First-principles data

r2SCAN run on marcasite RuP2, +1% uniaxial strain parallel to [100] finished: lowest optical phonon at the zone centre (negative if imaginary) = 195.6 cm⁻¹
PBE run on zabuyelite (Li2CO3), biaxial ε_∥ = -0.75%, (100) plane finished: lowest optical phonon at the zone centre (negative if imaginary) = 94.78 cm⁻¹, mean electronic relative permittivity = 2.398, long-wavelength refractive index (mean over directions) = 1.548 [lab value: unstrained Li2CO3 (monoclinic, C2/c): refractive index = 1.43 (at 589 nm, lower of two listed values)]
PET-OMat-S (machine-learned potential) run on HfV3O8 (Pm) finished: lowest optical phonon at the zone centre (negative if imaginary) = 29.26 cm⁻¹
PET-OMat-S (machine-learned potential) run on FeS, isolated sheet finished: lowest optical phonon at the zone centre (negative if imaginary) = 242.8 cm⁻¹
PBE run on orthorhombic TiSi (Cmmm) finished: lowest optical phonon at the zone centre (negative if imaginary) = 127.4 cm⁻¹
LDA run on monoclinic ZrGe3O8 (P2/m) finished: lowest optical phonon at the zone centre (negative if imaginary) = 132.1 cm⁻¹, mean electronic relative permittivity = 4.666, long-wavelength refractive index (mean over directions) = 2.160
PBEsol run on cubic NaSbP2 (Fd-3m) (remark: doubtful) finished: lowest optical phonon at the zone centre (negative if imaginary) = -143.4 cm⁻¹
LDA run on trigonal PdCs2C2 (P-3m1) finished: lowest optical phonon at the zone centre (negative if imaginary) = 27.04 cm⁻¹, mean electronic relative permittivity = 5.554, long-wavelength refractive index (mean over directions) = 2.357
PBEsol+D3(BJ) run on wurtzite InAs (P6_3mc) finished: lowest optical phonon at the zone centre (negative if imaginary) = 36.48 cm⁻¹
r2SCAN run on Ga2AlNAs2 (P3m1) finished: lowest optical phonon at the zone centre (negative if imaginary) = 58.96 cm⁻¹
GFN1-xTB (tight binding) run on 3R-WS2 (R3m), +2% biaxial strain in the (10-10) plane finished: lowest optical phonon at the zone centre (negative if imaginary) = 302.7 cm⁻¹
PET-OMat-S+D3(BJ) (machine-learned potential) run on rhombohedral AlLaO3 (R-3c), (0001) biaxial strain, ε_∥ = +3%, ε_⊥ = 0 finished: lowest optical phonon at the zone centre (negative if imaginary) = -25.54 cm⁻¹
PET-OMat-S (machine-learned potential) run on O3-type CrNaS2 finished: lowest optical phonon at the zone centre (negative if imaginary) = 133.7 cm⁻¹
PET-OMAD-S (machine-learned potential) run on trigonal Cd2BeSe2Te (P3m1) finished: lowest optical phonon at the zone centre (negative if imaginary) = 31.22 cm⁻¹
PBEsol run on TaVC2 (P4/mmm) finished: lowest optical phonon at the zone centre (negative if imaginary) = 203.8 cm⁻¹
WC run on tetragonal PbTiO3 (P4mm), +0.75% biaxial strain in the (100) plane finished: lowest optical phonon at the zone centre (negative if imaginary) = 71.63 cm⁻¹
MACE-MPA-0 (machine-learned potential) run on orthorhombic Hf2ScKO6 (Pmm2) finished: lowest optical phonon at the zone centre (negative if imaginary) = 63.06 cm⁻¹
MACE-MPA-0 (machine-learned potential) run on tetragonal Hf2GeSiO8 (I-4) finished: lowest optical phonon at the zone centre (negative if imaginary) = 131.3 cm⁻¹
PBEsol run on Hg2MgSTe2 (Imm2) finished: lowest optical phonon at the zone centre (negative if imaginary) = 13.89 cm⁻¹
CHGNet 0.3.0 (machine-learned potential) run on tetragonal SiWO5 (I4mm) finished: lowest optical phonon at the zone centre (negative if imaginary) = -26.64 cm⁻¹
r2SCAN run on AlB2-type ScB2 finished: lowest optical phonon at the zone centre (negative if imaginary) = 417.9 cm⁻¹
LDA run on In2SeS, isolated sheet finished: lowest optical phonon at the zone centre (negative if imaginary) = 40.23 cm⁻¹
r2SCAN run on CuI2, isolated sheet finished: lowest optical phonon at the zone centre (negative if imaginary) = 56.99 cm⁻¹
EAM (force field) run on orthorhombic MoW (Cmmm), biaxial ε_∥ = +4.5%, (010) plane finished: lowest optical phonon at the zone centre (negative if imaginary) = 129.8 cm⁻¹
PET-MAD-S 1.6 (machine-learned potential) run on gamma-CuTi-type AgTi, -1.5% uniaxial strain parallel to [100] finished: lowest optical phonon at the zone centre (negative if imaginary) = 92.35 cm⁻¹
PET-OMat-S+D3(BJ) (machine-learned potential) run on B3 AlP, +1.2% uniaxial strain parallel to [110] finished: lowest optical phonon at the zone centre (negative if imaginary) = 438.7 cm⁻¹
LDA run on monoclinic SnGeS2Se2 (Pm), +1.6% uniaxial strain parallel to [001] finished: lowest optical phonon at the zone centre (negative if imaginary) = 75.67 cm⁻¹
PBEsol run on CaNi2Si2 (I4/mmm) finished: lowest optical phonon at the zone centre (negative if imaginary) = 141.9 cm⁻¹
PBE run on tetragonal NbRuN2 (P4/mmm), at 3 GPa finished: lowest optical phonon at the zone centre (negative if imaginary) = -246.6 cm⁻¹
PET-OMat-S+D3(BJ) (machine-learned potential) run on trigonal GaIn3Se4 (P3m1) finished: lowest optical phonon at the zone centre (negative if imaginary) = 17.83 cm⁻¹
r2SCAN run on tetragonal Rh2Al (I4/mmm) finished: lowest optical phonon at the zone centre (negative if imaginary) = 119.8 cm⁻¹
PBE run on orthorhombic MoWSiN (Pmm2) finished: lowest optical phonon at the zone centre (negative if imaginary) = 128.8 cm⁻¹